formula  space group  theory  result
K2NaInI4  P2/m, no. 10  PBEsol  shear modulus (Hill average) 6.56 GPa; Young's modulus (Hill average) 17.11 GPa; Poisson's ratio (Hill average) 0.305
ScRu2Ge2  I4/mmm  PET-MAD-S 1.6 (machine-learned potential)  shear modulus (Hill average) 47.66 GPa; Young's modulus (Hill average) 129.3 GPa; elastic constant C11 229.5 GPa; elastic constant C12 105.6 GPa; elastic constant C13 110.0 GPa; elastic constant C33 244.3 GPa
CsCdAs  P4/nmm, no. 129  PET-OMAD-S (machine-learned potential)  shear modulus (Hill average) 13.30 GPa; Young's modulus (Hill average) 32.71 GPa; elastic constant C11 50.00 GPa; elastic constant C12 7.89 GPa; elastic constant C13 11.82 GPa; elastic constant C33 25.24 GPa
Sc6GeS5  C2/m, no. 12  SevenNet-0 (machine-learned potential)  shear modulus (Hill average) 29.21 GPa; Young's modulus (Hill average) 78.98 GPa; Poisson's ratio (Hill average) 0.352; longitudinal speed of sound in a polycrystal 5.822 km/s; transverse speed of sound in a polycrystal 2.783 km/s; elastic Debye temperature 352.7 K
TaNb4Ru5  P4/m, no. 83  PET-OMAD-S (machine-learned potential)  shear modulus (Hill average) 53.27 GPa; Young's modulus (Hill average) 148.8 GPa; elastic constant C11 310.5 GPa; elastic constant C12 230.8 GPa; elastic constant C13 179.5 GPa; elastic constant C33 360.7 GPa
CdGa2GeN4  I-42m, no. 121  r2SCAN  shear modulus (Hill average) 91.02 GPa; Young's modulus (Hill average) 233.6 GPa; elastic constant C11 261.5 GPa; elastic constant C12 139.3 GPa; elastic constant C13 146.0 GPa; elastic constant C33 233.1 GPa
Ga3Al2P4Sb  Imm2, no. 44  PBEsol  shear modulus (Hill average) 43.92 GPa; Young's modulus (Hill average) 110.8 GPa; Poisson's ratio (Hill average) 0.261; Vickers hardness (empirical estimate) 6.632 GPa; longitudinal speed of sound in a polycrystal 5.916 km/s
Ti6V6Cr2Cu  Fmmm, no. 69  MACE-MPA-0 (machine-learned potential)  shear modulus (Hill average) 27.76 GPa; Young's modulus (Hill average) 77.48 GPa; highest zone-centre vibration of the computed cell 233.7 cm⁻¹; Poisson's ratio (Hill average) 0.396; longitudinal speed of sound in a polycrystal 5.214 km/s; transverse speed of sound in a polycrystal 2.166 km/s
RuCoCu4Au3  Imm2, no. 44  PET-OMat-S (machine-learned potential)  shear modulus (Hill average) 40.40 GPa; Young's modulus (Hill average) 111.1 GPa; highest zone-centre vibration of the computed cell 230.4 cm⁻¹; Poisson's ratio (Hill average) 0.375; longitudinal speed of sound in a polycrystal 3.942 km/s; transverse speed of sound in a polycrystal 1.761 km/s
Mg2Cd5S5Se2  Cm, no. 8  MACE-MPA-0 (machine-learned potential)  shear modulus (Hill average) 15.01 GPa; Young's modulus (Hill average) 40.80 GPa; Poisson's ratio (Hill average) 0.359
Ba2Pb2Ta3NbO12  I4mm  MACE-MPA-0 (machine-learned potential)  shear modulus (Hill average) 62.30 GPa; Young's modulus (Hill average) 166.3 GPa; highest zone-centre vibration of the computed cell 613.7 cm⁻¹; energy of mixing from BaPbTa2O6 and BaPbNb2O6 in the P4/mmm structure -5.277 meV/atom; Poisson's ratio (Hill average) 0.335; longitudinal speed of sound in a polycrystal 5.285 km/s
Sc2CF2  R-3m, no. 166  SevenNet-l3i5+D3(BJ) (machine-learned potential)  shear modulus (Hill average) 38.48 GPa; Young's modulus (Hill average) 98.50 GPa; elastic constant C11 236.4 GPa; elastic constant C12 77.20 GPa; elastic constant C13 48.23 GPa; elastic constant C33 52.42 GPa
Hf2ZrS2Se4  C2/m, no. 12  MACE-MPA-0+D3(BJ) (machine-learned potential)  shear modulus (Hill average) 26.14 GPa; Young's modulus (Hill average) 62.81 GPa; Poisson's ratio (Hill average) 0.202
Sr3Ag9Zn2  Immm, no. 71  PET-OMAD-S (machine-learned potential)  shear modulus (Hill average) 18.97 GPa; Young's modulus (Hill average) 51.45 GPa; Poisson's ratio (Hill average) 0.356
CdZn5Se4TeS  P3  Stillinger-Weber (force field)  shear modulus (Hill average) 32.75 GPa; Young's modulus (Hill average) 85.26 GPa; highest zone-centre vibration of the computed cell 421.4 cm⁻¹; energy of mixing from CdZn5Se4Te2 and CdZn5Se4S2 in the P31m structure -0.354 meV/atom; Poisson's ratio (Hill average) 0.302; longitudinal speed of sound in a polycrystal 4.675 km/s
MnCo2Ni4Pt  Fmm2, no. 42  MACE-MPA-0 (machine-learned potential)  shear modulus (Hill average) 85.55 GPa; Young's modulus (Hill average) 222.8 GPa; highest zone-centre vibration of the computed cell 283.6 cm⁻¹; energy of mixing from MnCo2Ni5 and MnCo2Pt5 in the Fmm2 structure -11.91 meV/atom; Poisson's ratio (Hill average) 0.302; longitudinal speed of sound in a polycrystal 5.375 km/s